DFT results

| compound | symmetry | system | functional | remark | me* [m₀] |
|---|---|---|---|---|---|
| triclinic selenium monosulfide | P1, No. 1 | +1% biaxial strain in the (001) plane | r2SCAN+D3(BJ) | doubtful: it relaxed to a cell whose proportions differ from the given one's by over 8% | 0.89 |
| hexagonal CuBiO2 | P63/mmc, No. 194 | - | TASK | - | 0.46 |
| trigonal magnesium orthotitanate | P-3m1, No. 164 | - | PBEsol | doubtful | 0.84 |
| PbTa2O6 | Pmma | - | mBEEF | - | 0.66 |
| triclinic Li2YScTe4 | P-1, No. 2 | - | EV93 | - | 0.38 |
| trigonal MgCd5S5Se | P3m1, No. 156 | - | mTASK | - | 0.24 |
| rhombohedral CsKInBi | R3m, No. 160 | at 2 GPa | LAK | - | 0.46 |
| triclinic KPH | P1, No. 1 | +3% uniaxial strain along [100] | PBEsol+D3(BJ) | - | 0.50 |